Q: What does LDA+U give for a neutral native B interstitial in B₂F₈V [No. 12] (33-atom cell)?
A: The net spin moment of the cell is 10 μB and the largest spin moment on one atom is 2.922 μB.

Q: What does PBEsol give for Tl substituting for Al (7-fold site) in Al₅SrZn₂ [No. 71] (1 in 20)?
A: The substitution energy is 0.54 eV.

Task: estimate the r2SCAN result for a neutral V-on-Mn antisite in a sheet of VMn3Te8 (36-atom cell) (remark: doubtful: the moment doesn't fit the electron count, so bands are partly filled on this k-mesh).
Answer: net spin moment of the cell 29.8 μB and largest spin moment on one atom 3.645 μB

Task: estimate the PET-OMAD-S (machine-learned potential) result for a (101) slab of Al₄CuMo [No. 123] (13.5 Å film) (remark: doubtful: the cells may differ in a second way, such as a distortion that only some of them made, so their differences needn't come from the stated change).
Answer: surface energy 0.81 J/m2

Task: estimate the HSEsol result for a (100) thin film of Al₄MgY (about 9 Å thick ({11-20} on the underlying hexagonal axes), with Zn for the outermost Mg).
Answer: work function 4.12 eV

Task: estimate the PBEsol result for a neutral Al-on-Mg antisite (next to 2 Cu and 10 Mg) in Mg14CuAl [P-6m2] (48-atom cell) (remark: doubtful).
Answer: density of states within about 0.4 eV of the Fermi level 0.365 states/eV per atom

Q: What does r2SCAN give for Br₆ReTl₂ [No. 12] (remark: not the ground state)?
A: The largest spin moment on one atom is 2.139 μB.

Q: What does r2SCAN give for a (010) slab of GaGeLaZn₂ [No. 44] (6.4 Å film)?
A: The mean distance to the nearest neighbour is 2.683 Å, the distance between the film's outermost nuclei is 4.899 Å and the shortest distance between two atoms is 2.498 Å.

Task: estimate the PBEsol result for the (001) surface of Pt6Ni5Zn [Immm] (5.7 Å film) (remark: doubtful: the k-mesh, or the interpolation on it, may be too coarse).
Answer: largest spin moment on one atom 0.741 μB

Task: estimate the r2SCAN result for vanadium substituting for Zr in L12 Al₃Zr (1 in 8).
Answer: lattice constant a 4.061 Å, mean distance from the doped site to its 12 nearest neighbours 2.816 Å and change in volume per atom -1.770 %

Task: estimate the r2SCAN result for Bi substituting for Sn in Ba₃HfO₉Sn₂ [No. 164] (16.7% Bi).
Answer: net spin moment of the cell 0.926 μB and largest spin moment on one atom 0.159 μB

Task: estimate the WC result for Ni substituting for Al in CuHg2AlTe4 [Pmn21] (1 in 4) (remark: doubtful: it includes the strain energy of another functional's geometry).
Answer: substitution energy 1.37 eV

Task: estimate the HSE06 result for a neutral P vacancy in BaThP2O8 [C2/c] (48-atom cell, from the pure elements).
Answer: formation energy 12.74 eV

Q: What does PBEsol+SOC give for Mn substituting for Al (site 1 of 2) in Al₄O₇Sr [No. 15] (1 in 8)?
A: The net spin moment of the cell is 3.999 μB, the largest spin moment on one atom is 3.518 μB and the largest orbital moment on one atom, in size is 0.007 μB.

Task: estimate the HSE06 result for the (010) surface of Ag2HgSiSe3Te [Cm] (12.5 Å film).
Answer: electron affinity 4.51 eV

Task: estimate the PBEsol result for a two-dimensional crystal of AlGaIn₂S₃Se.
Answer: mean electron effective mass 0.26 m_e